Computed values

PBEsol run on orthorhombic Ti4Fe5CoGa2 intermetallic (space group Amm2) (remark: doubtful: it includes the strain energy of another functional's geometry) finished: ΔE_mix vs. P63/mmc Ti2Fe3Ga and P63/mmc Ti2Co3Ga = 4.787 meV/atom